First-principles data

collision theory for hard spheres 5 Å across gives the exchange reaction MoO2Cl2(g) + AlI3(g) → MoO2ClI(g) + AlClI2(g) (remark: not checked against measurements; no saddle was found, and the real rate may be far lower) a log10 rate constant (upper bound, cm3 molecule-1 s-1, 100 °C, high-P limit) of -9.7, a log10 rate constant (upper bound, cm3 molecule-1 s-1, 200 °C, high-P limit) of -9.7, a log10 rate constant (upper bound, cm3 molecule-1 s-1, 300 °C, high-P limit) of -9.6 and a log10 rate constant (upper bound, cm3 molecule-1 s-1, 400 °C, high-P limit) of -9.6.
r2SCAN on r2SCAN+rVV10 geometries gives a C atom (bonded to 3 H and C) of intact adsorbed acetic acid on pristine p(2×2)-reconstructed Ge(100) with buckled dimers (surface concentration Γ = 0.78 nm⁻²) a net Bader charge of the carbon atom in the ground state of 0.07 e.